Q: What does r2SCAN give for He diffusing interstitially in c-BAs (path: the lowest for long-range travel, charge 0) (remark: not checked against measurements)?
A: The minimum eigenvalue of ΔP_ij = P_ij(saddle) − ⟨P_ij(ground state)⟩, averaged over orientations, P being the elastic dipole tensor (positive for expansion) is -4.7 eV, the second-largest eigenvalue of the migration dipole tensor P_sad − ⟨P_gs⟩, ground state averaged over its orientations, positive sign for dilation is 5.2 eV and the largest principal value of the saddle-point elastic dipole tensor relative to the orientationally averaged ground-state dipole tensor (positive for lattice expansion) is 5.2 eV.

Task: estimate the PBEsol result for Hf diffusing interstitially in InP (path: the lowest for long-range travel, charge +4) (remark: the same calculation in r2SCAN missed its lab check).
Answer: minimum eigenvalue of ΔP_ij = P_ij(saddle) − ⟨P_ij(ground state)⟩, averaged over orientations, P being the elastic dipole tensor (positive for expansion) -4.1 eV, second-largest eigenvalue of the migration dipole tensor P_sad − ⟨P_gs⟩, ground state averaged over its orientations, positive sign for dilation 3.4 eV and largest principal value of the saddle-point elastic dipole tensor relative to the orientationally averaged ground-state dipole tensor (positive for lattice expansion) 3.4 eV

Task: estimate the PBEsol result for Ga migration by the vacancy mechanism in zinc-blende ZnS [F-43m] (path: the lowest for long-range travel, on Zn's site, paired with a vacancy of Zn, charge -1) (remark: not checked against measurements).
Answer: minimum eigenvalue of ΔP_ij = P_ij(saddle) − ⟨P_ij(ground state)⟩, averaged over orientations, P being the elastic dipole tensor (positive for expansion) -5.5 eV, second-largest eigenvalue of the migration dipole tensor P_sad − ⟨P_gs⟩, ground state averaged over its orientations, positive sign for dilation -2.5 eV and largest principal value of the saddle-point elastic dipole tensor relative to the orientationally averaged ground-state dipole tensor (positive for lattice expansion) 2.5 eV

Q: What does r2SCAN give for Ar diffusing interstitially in cubic CaF2 (path: the lowest for long-range travel, charge 0) (remark: not checked against measurements)?
A: The minimum eigenvalue of ΔP_ij = P_ij(saddle) − ⟨P_ij(ground state)⟩, averaged over orientations, P being the elastic dipole tensor (positive for expansion) is -3.4 eV, the second-largest eigenvalue of the migration dipole tensor P_sad − ⟨P_gs⟩, ground state averaged over its orientations, positive sign for dilation is 1.8 eV and the largest principal value of the saddle-point elastic dipole tensor relative to the orientationally averaged ground-state dipole tensor (positive for lattice expansion) is 7.1 eV.

Q: What does r2SCAN give for F diffusing interstitially in rock-salt TaC (path: the lowest for long-range travel) (remark: not checked against measurements)?
A: The minimum eigenvalue of ΔP_ij = P_ij(saddle) − ⟨P_ij(ground state)⟩, averaged over orientations, P being the elastic dipole tensor (positive for expansion) is 1.5 eV, the second-largest eigenvalue of the migration dipole tensor P_sad − ⟨P_gs⟩, ground state averaged over its orientations, positive sign for dilation is 1.5 eV and the largest principal value of the saddle-point elastic dipole tensor relative to the orientationally averaged ground-state dipole tensor (positive for lattice expansion) is 2.7 eV.

Q: What does PBEsol give for Cr diffusing interstitially in anatase TiO2 (path: the lowest for long-range travel, charge +3) (remark: a rival form or path lies close; the supercell may bias an open shell's anisotropy; not checked against measurements)?
A: The minimum eigenvalue of ΔP_ij = P_ij(saddle) − ⟨P_ij(ground state)⟩, averaged over orientations, P being the elastic dipole tensor (positive for expansion) is -8.1 eV, the second-largest eigenvalue of the migration dipole tensor P_sad − ⟨P_gs⟩, ground state averaged over its orientations, positive sign for dilation is -1.7 eV and the largest principal value of the saddle-point elastic dipole tensor relative to the orientationally averaged ground-state dipole tensor (positive for lattice expansion) is 4.9 eV.

Task: estimate the r2SCAN result for K diffusing interstitially in Cu2O [No. 224] (path: the lowest for long-range travel, charge +1) (remark: a rival form or path lies close; not checked against measurements).
Answer: minimum eigenvalue of ΔP_ij = P_ij(saddle) − ⟨P_ij(ground state)⟩, averaged over orientations, P being the elastic dipole tensor (positive for expansion) -12.4 eV, second-largest eigenvalue of the migration dipole tensor P_sad − ⟨P_gs⟩, ground state averaged over its orientations, positive sign for dilation -12.1 eV and largest principal value of the saddle-point elastic dipole tensor relative to the orientationally averaged ground-state dipole tensor (positive for lattice expansion) -4.4 eV

Task: estimate the r2SCAN result for Ni diffusing interstitially in ZrSiO4 [No. 141] (path: the lowest for long-range travel along one line, charge +2) (remark: the supercell may bias an open shell's anisotropy; not checked against measurements).
Answer: minimum eigenvalue of ΔP_ij = P_ij(saddle) − ⟨P_ij(ground state)⟩, averaged over orientations, P being the elastic dipole tensor (positive for expansion) -1.0 eV, second-largest eigenvalue of the migration dipole tensor P_sad − ⟨P_gs⟩, ground state averaged over its orientations, positive sign for dilation 3.3 eV and largest principal value of the saddle-point elastic dipole tensor relative to the orientationally averaged ground-state dipole tensor (positive for lattice expansion) 6.6 eV